Relaxed structures from a DFT study of these cases:
- a regular Si-Si bond with added OH near the interface of nitrided SiO2 on Si(001)
- a regular Si-Si bond near the interface of nitrided SiO2 on Si(001)

They can include metastable forms and reference structures, such as a clean host or a free molecule. Learned potentials proposed many of the starting structures, and made any amorphous part.

A periodic cell (H6N9O80Si169, net moment 1 μB), relaxed in r2SCAN:
264
Lattice="12.1738 0 0 0 12.1738 0 0.1774 0.0424 29.7856" pbc="T T T"
O 0.75 5.766 0.126
O 4.863 9.847 0.166
O 7.218 2.591 0.298
Si 10.7 11.718 0.335
Si 1.615 0.285 0.368
Si 4.038 5.383 0.546
Si 8.767 3.046 0.551
O 1.295 3.407 0.634
Si 10.773 7.878 0.595
Si 6.361 10.363 0.608
Si 5.785 1.912 0.661
Si 8.492 6.994 0.727
Si 3.418 9.277 0.723
Si 0.079 6.336 1.554
Si 9.794 1.259 1.73
Si 1.415 2.208 1.743
Si 10.945 9.873 1.808
Si 4.858 3.664 1.895
Si 8.615 4.962 1.881
Si 3.76 7.289 1.872
Si 7.35 8.643 1.899
Si 6.106 0.036 1.998
Si 2.42 10.935 1.965
Si 11.645 1.843 3.095
Si 10.562 5.439 3.086
Si 1.841 6.755 3.119
Si 8.029 0.617 3.211
Si 3.083 2.973 3.244
Si 6.741 4.324 3.191
Si 5.559 7.919 3.239
Si 9.165 9.286 3.24
Si 0.596 10.303 3.243
Si 4.242 11.643 3.294
Si 9.857 7.328 4.437
Si 0.036 0.028 4.524
Si 7.381 2.475 4.526
Si 11.057 3.648 4.517
Si 2.433 4.884 4.481
Si 6.15 6.106 4.595
Si 1.252 8.506 4.581
Si 4.898 9.762 4.563
Si 3.704 1.25 4.681
Si 8.578 11.03 4.654
Si 1.839 0.627 5.943
Si 5.577 1.863 5.941
Si 9.208 3.081 5.883
Si 0.664 4.279 5.907
Si 4.272 5.491 5.876
Si 8.029 6.724 5.861
Si 11.598 7.922 5.91
Si 3.085 9.137 5.92
Si 6.722 10.384 5.933
Si 10.429 11.617 5.952
Si 7.378 8.539 7.243
Si 6.14 0.028 7.302
Si 9.804 1.27 7.28
Si 1.262 2.47 7.287
Si 4.919 3.691 7.267
Si 8.601 4.908 7.254
Si 12.214 6.104 7.264
Si 3.693 7.306 7.269
Si 11.018 9.759 7.277
Si 2.474 10.965 7.273
Si 7.984 0.632 8.632
Si 3.098 3.069 8.636
Si 6.753 4.315 8.613
Si 10.406 5.516 8.638
Si 1.862 6.712 8.63
Si 5.543 7.924 8.604
Si 9.181 9.159 8.628
Si 0.669 10.355 8.641
Si 4.297 11.584 8.634
Si 11.617 1.873 8.651
Si 12.232 0.021 9.978
Si 3.679 1.232 9.988
Si 7.366 2.471 9.956
Si 11.024 3.707 9.999
Si 2.492 4.902 9.999
Si 6.146 6.129 10.001
Si 9.784 7.338 10.001
Si 1.269 8.534 10.004
Si 4.919 9.746 9.977
Si 8.579 10.978 9.997
Si 5.527 1.852 11.289
Si 9.186 3.102 11.318
Si 6.737 10.367 11.341
Si 10.421 11.581 11.338
Si 1.861 0.616 11.368
Si 0.682 4.278 11.369
Si 4.305 5.558 11.365
Si 7.965 6.729 11.378
Si 11.608 7.954 11.36
Si 3.101 9.128 11.361
Si 9.838 1.275 12.629
Si 4.939 3.689 12.62
Si 6.105 0.037 12.662
Si 1.274 2.439 12.742
Si 8.573 4.885 12.727
Si 12.244 6.126 12.69
Si 7.34 8.558 12.734
Si 10.999 9.775 12.741
Si 2.455 10.936 12.713
Si 3.715 7.365 12.807
Si 7.984 0.707 13.903
Si 3.179 3.051 14.004
Si 6.699 4.28 14.042
Si 10.446 5.478 14.034
Si 4.277 11.566 14.038
Si 11.606 1.81 14.097
Si 1.839 6.722 14.122
Si 9.161 9.179 14.088
Si 0.657 10.305 14.132
Si 5.565 7.986 14.186
Si 7.323 2.444 15.347
Si 8.497 11.114 15.302
Si 3.75 1.233 15.383
Si 11.028 3.684 15.443
Si 2.527 4.833 15.358
Si 9.788 7.278 15.358
Si 6.152 6.053 15.474
Si 4.956 9.884 15.547
Si 12.239 12.129 15.477
Si 1.194 8.496 15.581
Si 5.74 1.29 16.644
Si 8.983 3.512 16.577
Si 1.848 0.898 16.72
Si 0.862 3.876 16.685
Si 4.172 5.815 16.723
Si 7.945 6.907 16.708
Si 6.603 11.222 16.709
Si 10.224 11.867 16.678
Si 3.19 8.884 16.799
Si 11.394 8.023 16.874
H 10.834 9.401 16.905
O 9.991 1.336 17.03
O 3.708 7.351 17.035
O 7.276 8.451 17.005
O 1.304 2.376 17.234
H 10.458 1.574 17.84
H 5.555 1.846 18.011
O 0.734 4.867 17.97
O 2.295 12.148 18.007
O 8.894 3.455 18.226
O 4.233 5.157 18.222
N 9.969 11.167 18.259
N 3.024 9.489 18.441
O 0.423 10.414 18.417
N 7.185 10.782 18.36
Si 7.055 9.063 18.504
Si 1.96 10.782 18.823
Si 8.406 6.633 19.008
O 5.575 8.7 19.016
Si 8.489 11.636 19.088
O 8.267 1.094 19.235
Si 11.189 7.42 19.253
Si 11.213 10.493 19.256
O 8.128 8.227 19.416
Si 8.339 2.695 19.549
Si 0.843 5.188 19.548
O 7.155 5.757 19.529
Si 4.081 8.727 19.603
Si 3.807 5.583 19.737
N 9.948 6.165 19.673
O 0.428 6.752 19.742
O 3.698 7.186 19.945
O 6.856 3.21 19.997
O 2.346 4.953 20.086
N 10.978 8.955 20.094
O 11.88 4.297 20.286
O 1.978 11.031 20.419
O 11.326 11.665 20.397
Si 6.533 4.701 20.574
O 8.743 11.158 20.623
Si 10.362 4.761 20.701
O 4.939 4.927 20.695
N 9.392 3.261 20.818
O 4.06 9.614 20.968
Si 10.078 11.643 21.44
Si 2.931 10.567 21.64
Si 10.741 8.965 21.825
O 7.341 5 21.951
O 9.84 0.865 22.124
O 10.493 5.313 22.242
Si 9.319 2.37 22.334
O 9.436 8.136 22.286
O 3.486 11.932 22.299
O 10.472 10.455 22.436
O 12.048 8.442 22.627
O 2.173 9.696 22.759
O 7.853 2.221 23.049
O 5.85 0.494 23.094
O 10.391 2.986 23.358
Si 7.041 5.639 23.403
Si 10.994 4.47 23.537
O 5.445 5.509 23.48
Si 4.309 0.31 23.561
O 0.428 4.425 23.604
O 7.411 7.208 23.567
Si 0.967 9.097 23.631
Si 8.732 8.14 23.756
Si 6.989 1.215 24
O 2.896 5.235 24.01
O 3.856 1.766 24.151
O 8.394 9.634 24.314
O 7.792 4.77 24.547
O 7.925 0.06 24.583
Si 4.368 5.421 24.649
O 1.461 7.912 24.611
O 0.387 10.271 24.566
Si 1.571 4.63 24.716
H 9.63 7.499 24.708
O 4.146 11.389 24.744
O 10.377 5.028 24.918
O 10.298 11.435 25.083
O 6.184 1.947 25.244
Si 8.742 10.981 25.161
Si 4.625 2.449 25.439
O 1.877 3.283 25.547
O 4.657 4.071 25.499
O 4.515 6.779 25.514
Si 8.979 4.63 25.646
Si 11.674 10.912 25.74
O 1.086 5.641 25.857
O 5.358 9.382 25.889
Si 0.906 7.216 25.964
Si 4.352 10.641 26.145
O 9.053 3.129 26.249
O 11.508 7.445 26.219
Si 5.266 7.856 26.466
O 0.363 12.054 26.486
O 2.973 9.986 26.712
O 8.375 10.749 26.715
O 6.747 7.354 26.791
N 3.768 2.032 26.896
O 8.722 5.642 26.859
O 11.271 9.88 26.91
Si 2.288 2.925 27.075
O 1.705 7.751 27.248
O 9.222 8.19 27.255
Si 10.82 8.4 27.321
O 4.849 11.734 27.251
O 10.796 1.477 27.473
Si 8.153 7.004 27.486
Si 9.394 2.256 27.581
O 1.149 2.022 27.741
Si 2.868 8.726 27.738
Si 12.244 0.84 27.762
N 8.231 1.04 27.849
H 7.265 1.337 27.783
O 4.304 7.954 27.771
Si 4.208 0.836 28.046
O 2.344 4.242 28.043
Si 8.444 11.542 28.124
O 9.539 3.306 28.827
O 11.354 8.084 28.798
O 9.863 11.322 28.901
O 2.945 0.405 28.969
O 5.347 1.473 29.004
O 7.292 10.848 29.023
O 7.932 6.792 29.058
H 5.123 5.625 29.171
O 2.558 9.184 29.242
N 0.212 0.102 29.343
Si 2.096 4.698 29.599

A periodic cell (H6N9O80Si169, charge -1), relaxed in r2SCAN:
264
Lattice="12.1738 0 0 0 12.1738 0 0.1774 0.0424 29.7856" pbc="T T T"
O 0.742 5.768 0.134
O 4.861 9.848 0.174
O 7.207 2.599 0.3
Si 10.693 11.725 0.339
Si 1.608 0.293 0.37
Si 8.757 3.051 0.556
O 1.287 3.407 0.632
Si 4.029 5.389 0.551
Si 10.766 7.88 0.594
Si 6.358 10.364 0.62
Si 5.775 1.917 0.663
Si 8.483 7.002 0.727
Si 3.415 9.282 0.73
Si 0.072 6.343 1.562
Si 9.787 1.266 1.735
Si 1.408 2.215 1.75
Si 10.942 9.878 1.806
Si 4.85 3.67 1.9
Si 8.608 4.97 1.882
Si 3.753 7.294 1.879
Si 7.346 8.647 1.911
Si 6.101 0.044 2.001
Si 2.415 10.942 1.967
Si 11.638 1.855 3.1
Si 10.554 5.449 3.092
Si 1.833 6.767 3.126
Si 8.021 0.629 3.218
Si 6.733 4.335 3.196
Si 5.551 7.928 3.248
Si 9.164 9.295 3.246
Si 0.589 10.315 3.247
Si 3.074 2.985 3.251
Si 4.235 11.654 3.298
Si 9.853 7.34 4.447
Si 0.03 0.041 4.53
Si 7.375 2.49 4.532
Si 11.053 3.661 4.525
Si 2.427 4.899 4.489
Si 6.144 6.117 4.603
Si 1.247 8.521 4.588
Si 4.892 9.775 4.57
Si 3.696 1.261 4.686
Si 8.575 11.041 4.659
Si 5.569 1.878 5.946
Si 9.203 3.096 5.891
Si 0.658 4.297 5.915
Si 4.266 5.509 5.887
Si 8.022 6.738 5.87
Si 11.596 7.937 5.921
Si 3.079 9.156 5.93
Si 6.718 10.397 5.938
Si 1.831 0.643 5.951
Si 10.423 11.633 5.961
Si 6.138 0.044 7.304
Si 9.799 1.289 7.29
Si 1.26 2.49 7.296
Si 4.911 3.707 7.274
Si 8.599 4.925 7.263
Si 12.213 6.121 7.279
Si 3.688 7.329 7.281
Si 7.371 8.554 7.254
Si 11.014 9.775 7.287
Si 2.466 10.984 7.286
Si 7.976 0.651 8.64
Si 6.746 4.331 8.615
Si 1.861 6.735 8.648
Si 5.535 7.947 8.62
Si 9.176 9.174 8.637
Si 4.296 11.61 8.638
Si 11.613 1.899 8.658
Si 3.093 3.093 8.651
Si 10.402 5.538 8.651
Si 0.662 10.372 8.656
Si 12.23 0.049 9.982
Si 3.689 1.257 9.998
Si 7.36 2.492 9.966
Si 11.023 3.731 10.012
Si 2.494 4.927 10.022
Si 6.14 6.141 10.004
Si 9.779 7.36 10.02
Si 1.257 8.551 10.027
Si 4.908 9.778 9.99
Si 8.576 10.996 10
Si 5.529 1.886 11.317
Si 9.178 3.13 11.324
Si 6.736 10.39 11.347
Si 10.418 11.607 11.337
Si 1.873 0.629 11.366
Si 0.674 4.316 11.387
Si 4.315 5.576 11.389
Si 7.953 6.736 11.381
Si 11.596 7.976 11.394
Si 3.092 9.153 11.378
Si 9.836 1.305 12.624
Si 6.118 0.064 12.678
Si 1.308 2.465 12.718
Si 4.96 3.722 12.676
Si 8.586 4.911 12.744
Si 12.22 6.146 12.738
Si 7.314 8.562 12.723
Si 2.429 10.954 12.737
Si 3.707 7.387 12.815
Si 10.995 9.823 12.756
Si 7.989 0.774 13.931
Si 11.642 1.835 14.039
Si 3.173 3.094 14.031
Si 9.115 9.237 14.045
Si 4.277 11.582 14.03
Si 6.729 4.344 14.101
Si 10.412 5.537 14.101
Si 1.83 6.774 14.138
Si 5.547 8.019 14.202
Si 0.633 10.355 14.188
Si 8.415 11.134 15.275
Si 3.75 1.244 15.363
Si 7.346 2.485 15.409
Si 11.139 3.655 15.406
Si 2.506 4.886 15.38
Si 9.812 7.433 15.389
Si 12.176 0.053 15.484
Si 6.171 6.133 15.529
Si 1.108 8.492 15.631
Si 4.912 9.912 15.569
H 10.852 9.796 16.314
Si 9.173 3.355 16.613
Si 10.335 11.166 16.564
Si 1.852 0.882 16.695
Si 5.721 1.324 16.656
Si 0.906 3.875 16.745
Si 4.166 5.836 16.733
Si 6.562 11.253 16.73
O 8.902 4.993 16.83
Si 7.966 7.04 16.753
Si 11.623 7.258 16.831
Si 3.136 8.879 16.803
O 7.251 8.568 17.027
H 9.772 5.382 17.057
O 3.708 7.37 17.055
O 1.395 2.366 17.218
H 5.505 1.872 18.021
O 2.302 12.107 17.963
O 0.83 4.671 18.148
O 9.326 2.93 18.186
O 4.179 5.154 18.226
N 9.958 11.136 18.273
O 0.396 10.414 18.4
N 7.152 10.842 18.38
Si 7.026 9.134 18.537
N 2.986 9.462 18.459
Si 1.934 10.769 18.806
O 5.551 8.748 19.032
Si 8.415 6.78 19.051
Si 8.5 11.608 19.109
Si 11.229 7.41 19.212
Si 11.211 10.477 19.279
O 8.223 1.024 19.376
Si 8.495 2.614 19.534
O 8.108 8.359 19.488
O 7.139 5.919 19.559
Si 4.06 8.721 19.612
Si 0.879 5.17 19.665
N 9.934 6.186 19.714
O 7.037 3.328 19.756
Si 3.829 5.563 19.763
O 0.457 6.741 19.775
O 3.75 7.169 19.979
N 11.02 8.939 20.111
O 2.385 4.97 20.225
O 11.891 4.352 20.449
O 1.958 11.054 20.401
O 11.328 11.658 20.411
Si 6.605 4.724 20.483
O 5.002 4.856 20.64
O 8.772 11.09 20.638
Si 10.349 4.797 20.764
N 9.434 3.246 20.856
O 4.021 9.61 20.981
Si 10.087 11.614 21.456
Si 2.899 10.584 21.625
Si 10.757 8.943 21.826
O 7.36 4.939 21.912
O 9.836 0.831 22.155
O 10.407 5.324 22.324
O 9.438 8.129 22.28
O 3.468 11.945 22.291
Si 9.342 2.347 22.354
O 10.503 10.433 22.456
O 12.039 8.401 22.666
O 2.13 9.735 22.755
O 5.838 0.501 23.086
O 7.868 2.201 23.071
O 10.404 2.964 23.395
O 5.454 5.47 23.447
Si 7.052 5.601 23.352
Si 4.295 0.319 23.548
O 7.406 7.175 23.521
O 0.412 4.452 23.618
Si 10.974 4.462 23.576
Si 0.956 9.096 23.637
Si 8.724 8.109 23.738
Si 6.984 1.2 24.001
O 2.901 5.231 23.997
O 3.847 1.775 24.146
O 8.384 9.597 24.325
O 7.801 4.755 24.518
Si 4.381 5.413 24.621
O 1.498 7.93 24.62
O 0.369 10.255 24.59
O 7.886 12.195 24.593
Si 1.573 4.643 24.711
H 9.602 7.453 24.699
O 4.132 11.404 24.74
O 10.38 4.992 24.981
O 10.272 11.419 25.095
O 6.175 1.934 25.246
Si 8.721 10.95 25.165
Si 4.621 2.45 25.433
O 1.872 3.293 25.544
O 4.66 4.073 25.493
O 4.537 6.779 25.476
Si 8.952 4.61 25.652
Si 11.652 10.904 25.751
O 1.117 5.657 25.862
O 5.345 9.392 25.872
Si 0.921 7.23 25.96
Si 4.343 10.653 26.137
O 11.519 7.455 26.199
O 9.004 3.109 26.258
Si 5.261 7.863 26.442
O 0.34 12.052 26.49
O 2.967 10 26.714
O 8.36 10.726 26.725
O 6.742 7.377 26.787
N 3.76 2.037 26.892
O 8.666 5.617 26.865
O 11.255 9.878 26.931
Si 2.28 2.931 27.07
O 9.226 8.162 27.239
O 4.843 11.741 27.249
O 1.693 7.769 27.259
Si 10.82 8.387 27.314
O 10.782 1.482 27.477
Si 8.138 6.998 27.482
Si 9.372 2.248 27.587
O 1.138 2.025 27.729
O 4.294 7.951 27.744
Si 2.867 8.736 27.736
Si 12.231 0.845 27.762
H 7.251 1.315 27.767
N 8.217 1.025 27.857
Si 4.199 0.843 28.044
O 2.335 4.243 28.047
Si 8.436 11.528 28.129
O 9.525 3.303 28.828
O 11.347 8.059 28.793
O 9.857 11.323 28.905
O 2.936 0.414 28.967
O 5.336 1.48 29.005
O 7.289 10.835 29.034
O 7.921 6.806 29.058
H 5.111 5.633 29.174
O 2.565 9.19 29.242
N 0.204 0.112 29.346
Si 2.088 4.701 29.602

A periodic cell (H6N9O80Si169, charge -1), relaxed in r2SCAN:
264
Lattice="12.1738 0 0 0 12.1738 0 0.1774 0.0424 29.7856" pbc="T T T"
O 0.742 5.766 0.132
O 4.865 9.847 0.172
O 7.208 2.599 0.298
Si 10.697 11.724 0.336
Si 1.612 0.291 0.367
Si 8.758 3.05 0.554
O 1.284 3.404 0.629
Si 4.026 5.388 0.551
Si 10.768 7.881 0.591
Si 6.362 10.363 0.619
Si 5.777 1.917 0.663
Si 8.485 7.003 0.723
Si 3.419 9.282 0.727
Si 0.07 6.342 1.559
Si 9.786 1.264 1.732
Si 1.406 2.213 1.747
Si 10.94 9.879 1.806
Si 4.849 3.669 1.899
Si 8.606 4.971 1.879
Si 3.751 7.295 1.879
Si 7.346 8.645 1.91
Si 6.1 0.043 2
Si 2.414 10.941 1.964
Si 11.635 1.854 3.099
Si 10.551 5.451 3.09
Si 1.83 6.768 3.125
Si 8.019 0.629 3.217
Si 3.07 2.985 3.249
Si 6.731 4.336 3.194
Si 5.549 7.928 3.247
Si 9.161 9.296 3.247
Si 0.588 10.315 3.246
Si 4.233 11.654 3.297
Si 9.849 7.34 4.448
Si 12.199 0.041 4.53
Si 7.37 2.49 4.532
Si 11.047 3.661 4.523
Si 2.42 4.898 4.487
Si 6.139 6.117 4.603
Si 1.242 8.522 4.588
Si 4.887 9.774 4.57
Si 3.691 1.26 4.684
Si 8.568 11.042 4.66
Si 5.562 1.879 5.945
Si 9.197 3.098 5.89
Si 0.651 4.296 5.915
Si 4.258 5.508 5.883
Si 8.016 6.74 5.871
Si 11.59 7.938 5.923
Si 3.073 9.157 5.929
Si 6.709 10.4 5.941
Si 1.825 0.644 5.952
Si 10.416 11.634 5.961
Si 6.124 0.046 7.309
Si 9.791 1.29 7.29
Si 1.249 2.49 7.298
Si 4.901 3.707 7.273
Si 8.59 4.926 7.263
Si 12.206 6.121 7.28
Si 3.676 7.325 7.277
Si 7.363 8.556 7.255
Si 11.006 9.777 7.288
Si 2.459 10.986 7.286
Si 7.966 0.652 8.639
Si 6.735 4.331 8.613
Si 5.522 7.944 8.613
Si 9.168 9.177 8.639
Si 4.281 11.616 8.647
Si 11.602 1.899 8.663
Si 3.081 3.095 8.652
Si 10.393 5.539 8.652
Si 1.852 6.734 8.651
Si 0.653 10.376 8.656
Si 12.22 0.048 9.989
Si 3.664 1.266 10.011
Si 7.345 2.491 9.964
Si 11.011 3.733 10.016
Si 2.483 4.926 10.027
Si 6.126 6.141 10
Si 9.769 7.36 10.02
Si 1.244 8.554 10.024
Si 4.894 9.772 9.982
Si 8.568 11 10.003
Si 5.514 1.887 11.318
Si 9.162 3.126 11.322
Si 6.724 10.377 11.335
Si 10.41 11.607 11.347
Si 1.844 0.648 11.389
Si 0.661 4.321 11.394
Si 4.307 5.574 11.392
Si 7.938 6.733 11.375
Si 11.584 7.982 11.394
Si 3.075 9.162 11.373
Si 9.826 1.309 12.63
Si 6.09 0.044 12.655
Si 4.952 3.721 12.686
Si 8.557 4.904 12.736
Si 12.214 6.157 12.738
Si 7.312 8.557 12.721
Si 2.413 10.963 12.737
Si 1.261 2.482 12.758
Si 3.686 7.393 12.803
Si 10.977 9.818 12.769
Si 7.971 0.713 13.888
Si 3.156 3.104 14.037
Si 4.26 11.587 14.032
Si 11.573 1.899 14.104
Si 6.726 4.322 14.121
Si 10.385 5.55 14.076
Si 1.819 6.793 14.144
Si 9.111 9.195 14.07
Si 5.525 8.034 14.178
Si 0.617 10.38 14.185
Si 8.411 11.107 15.275
Si 3.733 1.251 15.367
Si 7.363 2.402 15.366
Si 2.494 4.9 15.383
Si 9.847 7.388 15.418
Si 12.15 0.076 15.487
Si 11.077 3.772 15.476
Si 6.166 6.168 15.503
Si 1.11 8.527 15.63
Si 4.913 9.918 15.565
H 10.86 9.791 16.314
Si 5.716 1.312 16.642
Si 9.111 3.342 16.642
Si 10.333 11.158 16.563
Si 1.83 0.896 16.696
Si 4.165 5.852 16.722
Si 7.984 7.05 16.745
Si 6.564 11.249 16.735
Si 0.89 3.908 16.761
Si 11.681 7.229 16.825
Si 3.141 8.893 16.796
O 8.317 4.785 16.961
O 7.31 8.592 17.021
O 3.697 7.379 17.057
O 1.36 2.381 17.203
H 7.526 4.635 17.497
H 5.533 1.89 18
O 2.29 12.126 17.967
O 9.399 2.888 18.192
O 0.866 4.674 18.179
O 4.205 5.166 18.217
N 9.963 11.126 18.273
O 0.408 10.411 18.397
N 7.158 10.844 18.388
Si 7.052 9.135 18.535
N 3.005 9.479 18.453
Si 1.943 10.779 18.804
Si 8.463 6.784 19.036
O 5.572 8.739 19.008
Si 8.511 11.601 19.115
Si 11.264 7.398 19.21
Si 11.223 10.472 19.275
O 8.241 1.018 19.394
Si 8.549 2.599 19.54
O 7.175 5.908 19.516
O 8.128 8.354 19.489
Si 4.082 8.729 19.599
O 7.094 3.348 19.712
Si 0.912 5.174 19.693
N 9.965 6.182 19.723
Si 3.858 5.572 19.757
O 0.487 6.744 19.799
O 3.775 7.178 19.974
N 11.039 8.932 20.103
O 2.424 4.975 20.242
O 1.97 11.055 20.401
O 11.338 11.654 20.407
O 11.925 4.357 20.48
Si 6.643 4.73 20.466
O 5.042 4.859 20.621
O 8.784 11.081 20.644
Si 10.377 4.797 20.775
N 9.466 3.239 20.867
O 4.046 9.62 20.967
Si 10.102 11.605 21.457
Si 2.919 10.584 21.619
Si 10.778 8.935 21.819
O 7.393 4.95 21.894
O 9.855 0.821 22.161
O 10.417 5.318 22.338
O 9.459 8.123 22.277
O 3.483 11.947 22.286
Si 9.367 2.339 22.364
O 10.523 10.424 22.453
O 12.063 8.398 22.658
O 2.156 9.729 22.749
O 5.851 0.507 23.08
O 7.889 2.199 23.073
Si 7.075 5.599 23.341
O 10.428 2.955 23.407
O 5.479 5.453 23.436
Si 4.309 0.323 23.543
O 7.422 7.174 23.512
O 0.431 4.454 23.617
Si 10.993 4.456 23.585
Si 0.975 9.098 23.63
Si 8.741 8.106 23.732
Si 6.997 1.199 24
O 2.923 5.225 23.986
O 3.86 1.779 24.141
O 8.4 9.592 24.32
O 7.829 4.752 24.503
Si 4.403 5.409 24.61
O 1.51 7.935 24.62
O 0.384 10.262 24.575
O 7.894 12.189 24.59
Si 1.596 4.643 24.705
H 9.616 7.446 24.695
O 4.145 11.41 24.736
O 10.402 4.981 24.994
O 10.283 11.417 25.089
O 6.188 1.933 25.244
Si 8.732 10.946 25.161
Si 4.633 2.45 25.431
O 1.888 3.293 25.539
O 4.677 4.073 25.491
O 4.559 6.781 25.455
Si 8.966 4.606 25.651
Si 11.665 10.902 25.741
O 1.145 5.66 25.856
O 5.355 9.395 25.864
Si 0.934 7.23 25.957
Si 4.353 10.655 26.131
O 11.531 7.442 26.199
O 9.007 3.104 26.257
Si 5.272 7.865 26.429
O 0.347 12.05 26.486
O 2.977 10.001 26.706
O 8.371 10.723 26.721
O 6.753 7.382 26.778
N 3.769 2.038 26.889
O 8.669 5.614 26.859
O 11.269 9.87 26.915
Si 2.288 2.93 27.067
O 9.238 8.158 27.23
O 4.85 11.741 27.247
O 1.7 7.773 27.258
Si 10.832 8.382 27.308
O 10.787 1.48 27.472
Si 8.146 6.998 27.476
Si 9.377 2.244 27.586
O 1.144 2.023 27.72
O 4.302 7.948 27.73
Si 2.877 8.738 27.728
Si 12.236 0.842 27.757
H 7.256 1.312 27.779
N 8.223 1.02 27.858
Si 4.205 0.842 28.042
O 2.339 4.24 28.046
Si 8.443 11.524 28.126
O 9.528 3.3 28.827
O 11.352 8.065 28.791
O 9.865 11.317 28.899
O 2.94 0.415 28.963
O 5.341 1.479 29.004
O 7.296 10.831 29.031
O 7.927 6.808 29.052
H 5.108 5.635 29.174
O 2.576 9.191 29.234
N 0.208 0.111 29.342
Si 2.087 4.699 29.601
